DFT results

| Compound | Space group | Case | Method | Remark | Result |
|---|---|---|---|---|---|
| methylated amorphous SiO2 (a model of SiOCH), with 2.8 Si-CH3 and 1.4 OH per nm² | - | reaction PhCOOH → C7H5O2* + H* (by O-H scission, opening one of the surface's Si-O bonds; PhCOOH = benzoic acid), 1.45 nm² cell, gas at 10 Pa | transition-state theory on ωB97M-V//r2SCAN+rVV10 | r2SCAN+rVV10 missed its lab check on sticking probabilities; one patch of a glass that a learned potential made; the slab may have a lower form; with estimated vibrations | log10 of the rate constant of the reaction from the adsorbed state in s⁻¹ (250 °C) -4.0 |
| melt-quenched amorphous InGaZnO4 (quench rate 270 K/ps) | - | O atom (bonded to 2 In, 1 Ga and 1 Zn; 3.86 Å from the defect) at interstitial H (charge +1; as a hydroxyl; nearest metals Zn at 2.3 Å, In at 2.5 Å, Zn at 2.8 Å, In at 2.9 Å and Zn at 3.1 Å) | HSE06 on r2SCAN geometries | such values missed their lab check; a learned potential made the glass | quadrupole coupling C_Q of ¹⁷O 3.09 MHz |
| single Ru adatom on the Ru_0.75Pd_0.25 surface alloy on Ru(0001) (alloyed in the top layer only) | - | - | r2SCAN+rVV10 | not checked against measurements; the added element's arrangement is assumed | hopping diffusion barrier in the easiest direction 1.248 eV |
| bare monoclinic HfO2(-111) | - | ordered monolayer of the carboxylic acid C5H10O2 (R-COOH → RCOO* + H*, R = butyl, H* on a surface anion), 4.58 molecules per nm², 2 per cell | rev-vdW-DF2 | - | number of gauche bonds in the tails 0 per cell; mean number of bonds to the surface 1.5 per molecule; mean bond length from the molecule's O to the surface's Hf 2.18 Å |
| Si(111), with one H on each top Si atom | - | etch step (*Si)GeCl3 + HF(g) → *SiH + GeCl3F(g) (HF breaking the last Ge-Si back bond), 1.15 nm² cell | transition-state theory on r2SCAN+rVV10 | this method missed its lab check on barriers | log10 of the rate of crossing the barrier in s⁻¹ (from the gas at 1 Torr, per free site, 25 °C) -29.3; log10 of the rate of crossing the barrier in s⁻¹ (from the gas at 1 Torr, per free site, 250 °C) -15.5; log10 of the rate of crossing the barrier in s⁻¹ (from the gas at 1 Torr, per free site, 600 °C) -8.1; log10 of the rate constant of crossing the barrier in s⁻¹ (from the adsorbed state, 25 °C) -24.3; log10 of the rate constant of crossing the barrier in s⁻¹ (from the adsorbed state, 250 °C) -8.9 |
| the reaction 2 AlH3(N(CH3)3)(g) + 2 MoOCl4(g) → Mo(s) + MoO2Cl2(g) + 2 AlCl3(g) + 2 N(CH3)3(g) + 3 H2(g) | - | - | ωB97M(2) with measured sublimation enthalpies | the same calculation in ωB97M-V missed its lab check | reaction enthalpy at 298 K -6.50 eV |
| α-Si3N4 | P31c | Sr on Si's site, on the 6c site with 4 N neighbours at a mean 1.74 Å | HSE06 | this charge state isn't settled | distance from the Sr atom to its nearest neighbour, N (charge +3) 2.46 Å; displacement of the Sr atom from the lattice site (charge +3) 2.08 Å; distance from the Sr atom to its nearest neighbour, N (charge 0) 2.39 Å; displacement of the Sr atom from the lattice site (charge 0) 2.19 Å; distance from the Sr atom to its nearest neighbour, N (charge -1) 2.40 Å; displacement of the Sr atom from the lattice site (charge -1) 2.20 Å |